DFT results

Zr8Sn4CN3 (P-3m1)
functional: r2SCAN meta-GGA
ε$_{2}$^inter(3 eV): 13
ε$_{2}$^inter(5 eV): 9.0

ScPTe (Pnma)
functional: r2SCAN meta-GGA
ε$_{2}$^inter(0.5 eV): 13
ε$_{2}$^inter(0.75 eV): 9.0
ε$_{2}$^inter(1 eV): 6.8
ε$_{2}$^inter(1.25 eV): 13
ε$_{2}$^inter(1.5 eV): 17
ε$_{2}$^inter(2 eV): 18

Y6P3TeS2 (C2/m)
functional: r2SCAN meta-GGA
ε$_{2}$^inter(0.5 eV): 11
ε$_{2}$^inter(0.75 eV): 3.4
ε$_{2}$^inter(1 eV): 5.4
ε$_{2}$^inter(1.25 eV): 4.8
ε$_{2}$^inter(1.5 eV): 2.3
ε$_{2}$^inter(2 eV): 1.5

inverse Heusler TiFe$_{2}$Co
functional: r2SCAN meta-GGA
ε$_{2}$^inter(0.5 eV): 40
ε$_{2}$^inter(0.75 eV): 25
ε$_{2}$^inter(1 eV): 35
ε$_{2}$^inter(1.25 eV): 33
ε$_{2}$^inter(1.5 eV): 24
ε$_{2}$^inter(2 eV): 26

Sc$_{4}$Ru$_{3}$Sn (R$\bar{3}$m, no. 166)
functional: r2SCAN meta-GGA
ε$_{2}$^inter(3 eV): 13
ε$_{2}$^inter(5 eV): 11

CsPtUO$_{6}$ (Imma, no. 74)
functional: r2SCAN meta-GGA
ε$_{2}$^inter(3 eV): 5.2
ε$_{2}$^inter(5 eV): 4.5

Y$_{2}$Pt$_{2}$Si (C2/c, no. 15)
functional: r2SCAN meta-GGA
ε$_{2}$^inter(3 eV): 9.3
ε$_{2}$^inter(5 eV): 8.6

Ca$_{3}$Pt$_{3}$Cu (Cmcm, no. 63)
functional: r2SCAN meta-GGA
ε$_{2}$^inter(0.5 eV): 30
ε$_{2}$^inter(0.75 eV): 27
ε$_{2}$^inter(1 eV): 27
ε$_{2}$^inter(1.25 eV): 20
ε$_{2}$^inter(1.5 eV): 17
ε$_{2}$^inter(2 eV): 12

CoAuSe2 (R-3m)
functional: r2SCAN meta-GGA
ε$_{2}$^inter(3 eV): 8.6
ε$_{2}$^inter(5 eV): 7.7

ordered TaW$_{0.5}$Mo$_{0.5}$ (Fm$\bar{3}$m, no. 225)
functional: r2SCAN meta-GGA
ε$_{2}$^inter(3 eV): 18
ε$_{2}$^inter(5 eV): 21

Mg$_{14}$AlSb (P$\bar{6}$m2, no. 187)
functional: r2SCAN meta-GGA
ε$_{2}$^inter(0.5 eV): 175
ε$_{2}$^inter(0.75 eV): 113
ε$_{2}$^inter(1 eV): 80
ε$_{2}$^inter(1.25 eV): 55
ε$_{2}$^inter(1.5 eV): 38
ε$_{2}$^inter(2 eV): 18

La$_{6}$SnS$_{5}$ (C2/m, no. 12)
functional: r2SCAN+rVV10
ε$_{2}$^inter(3 eV): 5.9
ε$_{2}$^inter(5 eV): 4.5

Ta$_{2}$MnCoIr$_{2}$Zn$_{2}$ (P$\bar{4}$m2, no. 115)
functional: r2SCAN meta-GGA
ε$_{2}$^inter(3 eV): 21
ε$_{2}$^inter(5 eV): 12

Sc$_{2}$H$_{4}$S (R$\bar{3}$m, no. 166)
functional: r2SCAN meta-GGA
ε$_{2}$^inter(3 eV): 4.5
ε$_{2}$^inter(5 eV): 8.8

Pd$_{6}$In$_{2}$Sb (P$\bar{6}$2m, no. 189)
functional: r2SCAN meta-GGA
ε$_{2}$^inter(3 eV): 9.0
ε$_{2}$^inter(5 eV): 5.7

Ta$_{4}$N$_{5}$ (I4/m, no. 87)
functional: r2SCAN meta-GGA
ε$_{2}$^inter(0.5 eV): 1.0
ε$_{2}$^inter(0.75 eV): 2.1
ε$_{2}$^inter(1 eV): 8.0
ε$_{2}$^inter(1.25 eV): 15
ε$_{2}$^inter(1.5 eV): 26
ε$_{2}$^inter(2 eV): 26

Ca$_{2}$Ni$_{3}$ZnSi$_{4}$ (P$\bar{4}$m2, no. 115)
functional: r2SCAN meta-GGA
ε$_{2}$^inter(0.5 eV): 68
ε$_{2}$^inter(0.75 eV): 36
ε$_{2}$^inter(1 eV): 27
ε$_{2}$^inter(1.25 eV): 20
ε$_{2}$^inter(1.5 eV): 15
ε$_{2}$^inter(2 eV): 9.6

Hf$_{2}$Fe$_{3}$Ir (P6$_{3}$/mmc, no. 194)
functional: r2SCAN meta-GGA
ε$_{2}$^inter(0.5 eV): 54
ε$_{2}$^inter(0.75 eV): 66
ε$_{2}$^inter(1 eV): 53
ε$_{2}$^inter(1.25 eV): 46
ε$_{2}$^inter(1.5 eV): 38
ε$_{2}$^inter(2 eV): 28

Ti$_{4}$Rh$_{5}$Ga (P4/mmm, no. 123)
functional: r2SCAN meta-GGA
ε$_{2}$^inter(3 eV): 21
ε$_{2}$^inter(5 eV): 13

Ba$_{2}$MgZn$_{3}$Si$_{4}$ (P$\bar{4}$m2, no. 115)
functional: r2SCAN meta-GGA
ε$_{2}$^inter(3 eV): 20
ε$_{2}$^inter(5 eV): 7.2

Ni$_{2}$PtSi$_{2}$ (P4/mbm, no. 127)
functional: r2SCAN meta-GGA
ε$_{2}$^inter(0.5 eV): 28
ε$_{2}$^inter(0.75 eV): 26
ε$_{2}$^inter(1 eV): 30
ε$_{2}$^inter(1.25 eV): 29
ε$_{2}$^inter(1.5 eV): 23
ε$_{2}$^inter(2 eV): 19

Sr$_{2}$Rh$_{3}$PdSn$_{4}$ (P$\bar{4}$m2, no. 115)
functional: r2SCAN meta-GGA
ε$_{2}$^inter(3 eV): 6.5
ε$_{2}$^inter(5 eV): 6.5

BaAl$_{2}$Ge$_{2}$ (I4/mmm, no. 139)
functional: r2SCAN meta-GGA
ε$_{2}$^inter(3 eV): 30
ε$_{2}$^inter(5 eV): 8.8

Y4ScZn5 (P4/mmm)
functional: r2SCAN meta-GGA
ε$_{2}$^inter(0.5 eV): 17
ε$_{2}$^inter(0.75 eV): 8.4
ε$_{2}$^inter(1 eV): 12
ε$_{2}$^inter(1.25 eV): 16
ε$_{2}$^inter(1.5 eV): 21
ε$_{2}$^inter(2 eV): 17

CaCuAu4Ga2 (R-3m)
functional: r2SCAN meta-GGA
ε$_{2}$^inter(3 eV): 7.6
ε$_{2}$^inter(5 eV): 5.3

HoH3 (P-3c1)
functional: r2SCAN meta-GGA
ε$_{2}$^inter(0.5 eV): 0.00
ε$_{2}$^inter(0.75 eV): 0.00
ε$_{2}$^inter(1 eV): 0.00
ε$_{2}$^inter(1.25 eV): 0.00
ε$_{2}$^inter(1.5 eV): 0.01
ε$_{2}$^inter(2 eV): 0.57

Sr$_{3}$Ir$_{2}$Zn$_{3}$ (Cmcm, no. 63)
functional: r2SCAN meta-GGA
ε$_{2}$^inter(3 eV): 9.3
ε$_{2}$^inter(5 eV): 4.1

BaAu$_{4}$In$_{2}$Al (R$\bar{3}$m, no. 166)
functional: r2SCAN meta-GGA
ε$_{2}$^inter(0.5 eV): 56
ε$_{2}$^inter(0.75 eV): 51
ε$_{2}$^inter(1 eV): 38
ε$_{2}$^inter(1.25 eV): 25
ε$_{2}$^inter(1.5 eV): 31
ε$_{2}$^inter(2 eV): 22

ScPtCu$_{4}$ (F$\bar{4}$3m, no. 216)
functional: r2SCAN meta-GGA
ε$_{2}$^inter(0.5 eV): 102
ε$_{2}$^inter(0.75 eV): 67
ε$_{2}$^inter(1 eV): 25
ε$_{2}$^inter(1.25 eV): 10
ε$_{2}$^inter(1.5 eV): 10
ε$_{2}$^inter(2 eV): 15

Sc$_{2}$RhGa$_{2}$ (C2/m, no. 12)
functional: r2SCAN meta-GGA
ε$_{2}$^inter(0.5 eV): 52
ε$_{2}$^inter(0.75 eV): 36
ε$_{2}$^inter(1 eV): 36
ε$_{2}$^inter(1.25 eV): 29
ε$_{2}$^inter(1.5 eV): 23
ε$_{2}$^inter(2 eV): 17

La$_{4}$Co$_{2}$Pd (I$\bar{4}$2d, no. 122)
functional: r2SCAN meta-GGA
ε$_{2}$^inter(3 eV): 14
ε$_{2}$^inter(5 eV): 6.0

BaScPt (P4/nmm, no. 129)
functional: r2SCAN+rVV10
ε$_{2}$^inter(0.5 eV): 36
ε$_{2}$^inter(0.75 eV): 21
ε$_{2}$^inter(1 eV): 22
ε$_{2}$^inter(1.25 eV): 27
ε$_{2}$^inter(1.5 eV): 25
ε$_{2}$^inter(2 eV): 12